Simulation summary

According to MACE-MPA-0 (machine-learned potential), B1 indium(III) nitride has a modulus of rigidity (Hill average) of 94.09 GPa, a VRH Young's modulus of 238.5 GPa, an elastic tensor component C11 of 275.3 GPa, an elastic tensor component C12 of 118.7 GPa and an elastic tensor component C44 of 106.4 GPa.

At the PET-OMat-S (machine-learned potential) level, spinel iron thioindate shows a modulus of rigidity (Hill average) of 29.94 GPa, a VRH Young's modulus of 78.44 GPa, an elastic tensor component C11 of 95.13 GPa, an elastic tensor component C12 of 55.64 GPa, an elastic tensor component C44 of 39.58 GPa and a VRH Poisson's ratio of 0.310.

At the MACE-MPA-0 (machine-learned potential) level, Si₇C₄Ge₃ in Imm2 shows a modulus of rigidity (Hill average) of 49.24 GPa and a VRH Young's modulus of 130.2 GPa.

According to PET-OMAD-S (machine-learned potential), Li₄Na₂HgPb in P4/mmm has a modulus of rigidity (Hill average) of 9.91 GPa, a VRH Young's modulus of 25.72 GPa, an elastic tensor component C11 of 45.22 GPa, an elastic tensor component C12 of 2.10 GPa, an elastic tensor component C13 of 15.42 GPa and an elastic tensor component C33 of 33.85 GPa.

At the MACE-MPA-0 (machine-learned potential) level, molybdenum diboride in P6₃/mmc shows a modulus of rigidity (Hill average) of 140.4 GPa, a VRH Young's modulus of 339.9 GPa, an elastic tensor component C11 of 317.2 GPa, an elastic tensor component C12 of 104.0 GPa, an elastic tensor component C13 of 105.2 GPa and an elastic tensor component C33 of 545.0 GPa. As measured, MoB2 (phase not stated) has a Young's modulus of 569 GPa.

According to SevenNet-0 (machine-learned potential), MgZnGa4N4F4 in F-43m has a modulus of rigidity (Hill average) of 17.12 GPa, a VRH Young's modulus of 48.72 GPa, an elastic tensor component C11 of 109.4 GPa, an elastic tensor component C12 of 102.6 GPa, an elastic tensor component C44 of 42.31 GPa and a VRH Poisson's ratio of 0.423.

According to MACE-MPA-0 (machine-learned potential), Ba2TiNbO6 in P4/mmm has a modulus of rigidity (Hill average) of 87.56 GPa, a VRH Young's modulus of 221.7 GPa, an elastic tensor component C11 of 285.6 GPa, an elastic tensor component C12 of 96.83 GPa, an elastic tensor component C13 of 98.70 GPa and an elastic tensor component C33 of 263.2 GPa.

According to CHGNet 0.3.0 (machine-learned potential), ZnAg₃ in Pm3̄m has a modulus of rigidity (Hill average) of 15.09 GPa, a VRH Young's modulus of 42.86 GPa, an elastic tensor component C11 of 102.0 GPa, an elastic tensor component C12 of 83.72 GPa, an elastic tensor component C44 of 21.07 GPa and a VRH Poisson's ratio of 0.420.

At the PET-OMat-S (machine-learned potential) level, NaAg₂PS₄ in I4̄2m shows a modulus of rigidity (Hill average) of 15.52 GPa, a VRH Young's modulus of 41.40 GPa, an elastic tensor component C11 of 65.73 GPa, an elastic tensor component C12 of 34.07 GPa, an elastic tensor component C13 of 32.83 GPa and an elastic tensor component C33 of 48.38 GPa.

At the SevenNet-0 (machine-learned potential) level, MgCd₃Zn₂O₆ in P3m1 shows a modulus of rigidity (Hill average) of 25.01 GPa, a VRH Young's modulus of 69.42 GPa, an elastic tensor component C11 of 134.8 GPa, an elastic tensor component C12 of 82.68 GPa, an elastic tensor component C13 of 82.65 GPa and an elastic tensor component C33 of 166.7 GPa.

According to PET-MAD-S 1.6+D3(BJ) (machine-learned potential), GeSSe in C2/m has a modulus of rigidity (Hill average) of 20.38 GPa, a VRH Young's modulus of 52.48 GPa and a VRH Poisson's ratio of 0.287.

According to SevenNet-0 (machine-learned potential), Mn3Co2Ni in P-3m1 has a modulus of rigidity (Hill average) of 31.11 GPa, a VRH Young's modulus of 86.10 GPa, an elastic tensor component C11 of 169.8 GPa, an elastic tensor component C12 of 104.7 GPa, an elastic tensor component C13 of 95.15 GPa and an elastic tensor component C33 of 181.4 GPa.

According to GFN1-xTB (tight binding), Sn₃Si₅ in Pm has a modulus of rigidity (Hill average) of 28.68 GPa, a VRH Young's modulus of 76.24 GPa, a VRH Poisson's ratio of 0.329, an estimated Vickers hardness (empirical correlation) of 4.331 GPa, a speed of sound (longitudinal, polycrystalline) of 5.276 km s⁻¹ and a S-wave velocity of the polycrystalline material of 2.663 km s⁻¹.

At the SevenNet-0 (machine-learned potential) level, Mg₂HgSeTe₂ in P3m1 shows a modulus of rigidity (Hill average) of 11.85 GPa, a VRH Young's modulus of 32.02 GPa, an elastic tensor component C11 of 51.15 GPa, an elastic tensor component C12 of 26.48 GPa, an elastic tensor component C13 of 26.04 GPa and an elastic tensor component C33 of 63.64 GPa.

According to MACE-MPA-0 (machine-learned potential), In3GaAl2N6 in Cm has a modulus of rigidity (Hill average) of 68.42 GPa, a VRH Young's modulus of 175.5 GPa, a VRH Poisson's ratio of 0.283, an estimated Vickers hardness (empirical correlation) of 10.33 GPa, a speed of sound (longitudinal, polycrystalline) of 6.278 km s⁻¹ and a S-wave velocity of the polycrystalline material of 3.455 km s⁻¹.

According to DFT (r2SCAN), Y₂InN₃ in P3̄m1 (under 10 GPa pressure) has a modulus of rigidity (Hill average) of 118.8 GPa, a VRH Young's modulus of 300.9 GPa, an elastic tensor component C11 of 391.5 GPa, an elastic tensor component C12 of 135.2 GPa and an elastic tensor component C13 of 128.2 GPa.